ωB97M-V/SMD//B3LYP-D4 with 12 explicit outer waters run on ligand substitution reaction [Au(C2H3N3)(H2O)3]³⁺ + C2H3N3 → [Au(C2H3N3)2(H2O)2]³⁺ + H2O in water, ligand, in any protonation state: 1,2,4-triazole (remark: this method missed its lab check; the method's mean absolute error on like measurements is 2.5 log units) finished: base-10 logarithm of the binding constant K at 25 °C = 9.5, standard-state reaction Gibbs free energy (25 °C) = -54.2 kJ/mol